LaIrGa2Al4 [P4/mmm] was studied in r2SCAN, where its bare intraband plasma frequency ħω_p equals 4.63 eV, its smallest principal Drude plasma energy ħω_p equals 4.00 eV, its ħω of the lowest plasmon equals 14.87 eV, its LSPR quality factor −ε′/ε″ (λ = 633 nm) equals 0.07, its percentage of solar radiation absorbed by an opaque slab equals 41 % and its luminous transmittance of a 10 nm thick film equals 28 %. Sn3PtIr2Y3 [P-62m, No. 189] was studied in r2SCAN, where its bare intraband plasma frequency ħω_p equals 3.69 eV, its smallest principal Drude plasma energy ħω_p equals 2.65 eV, its ħω of the lowest plasmon equals 14.44 eV, its percentage of solar radiation absorbed by an opaque slab equals 49 %, its luminous transmittance of a 10 nm thick film equals 27 % and its width of the photon-energy range with hyperbolic dispersion equals 0.00 eV. Within r2SCAN, Rh5Ru [Cmmm, No. 65] is found to have a bare intraband plasma frequency ħω_p of 7.83 eV, a smallest principal Drude plasma energy ħω_p of 6.71 eV, a ħω of the lowest plasmon of 9.29 eV, a LSPR quality factor −ε′/ε″ (λ = 633 nm) of 1.0, a percentage of solar radiation absorbed by an opaque slab of 17 % and a luminous transmittance of a 10 nm thick film of 9 %. Within r2SCAN, Pt3Pd2La [P6/mmm, No. 191] is found to have a bare intraband plasma frequency ħω_p of 4.69 eV, a smallest principal Drude plasma energy ħω_p of 4.40 eV, a ħω of the lowest plasmon of 6.65 eV, a LSPR quality factor −ε′/ε″ (λ = 633 nm) of 0.29, a percentage of solar radiation absorbed by an opaque slab of 37 % and a luminous transmittance of a 10 nm thick film of 19 %. Within r2SCAN, Pd9Zr2Te [P4/mmm, No. 123] is found to have a bare intraband plasma frequency ħω_p of 3.24 eV, a smallest principal Drude plasma energy ħω_p of 2.01 eV, a percentage of solar radiation absorbed by an opaque slab of 45 %, a luminous transmittance of a 10 nm thick film of 12 %, a width of the photon-energy range with hyperbolic dispersion of 0.01 eV and a mean imaginary part of the interband dielectric function from 800 to 2500 nm of 24. Y8Ga3Te4S [R-3m] was studied in r2SCAN+rVV10, where its bare intraband plasma frequency ħω_p equals 2.00 eV, its smallest principal Drude plasma energy ħω_p equals 1.78 eV, its ħω of the lowest plasmon equals 15.28 eV, its percentage of solar radiation absorbed by an opaque slab equals 58 %, its luminous transmittance of a 10 nm thick film equals 47 % and its width of the photon-energy range with hyperbolic dispersion equals 0.00 eV. Within r2SCAN, Ti5As3N [P63/mcm] is found to have a bare intraband plasma frequency ħω_p of 2.27 eV, a smallest principal Drude plasma energy ħω_p of 1.90 eV, a ħω of the lowest plasmon of 19.87 eV, a LSPR quality factor −ε′/ε″ (λ = 633 nm) of 0.05, a percentage of solar radiation absorbed by an opaque slab of 44 % and a luminous transmittance of a 10 nm thick film of 26 %. Within r2SCAN, hafnium diarsenide (HfAs2) [I4/mcm, No. 140] is found to have a bare intraband plasma frequency ħω_p of 2.94 eV, a smallest principal Drude plasma energy ħω_p of 2.67 eV, a ħω of the lowest plasmon of 0.65 eV, an onset of interband transitions of 0.67 eV, a width Δ(ħω) of the transparency band above the plasmon of 0.02 eV and a percentage of solar radiation absorbed by an opaque slab of 55 %.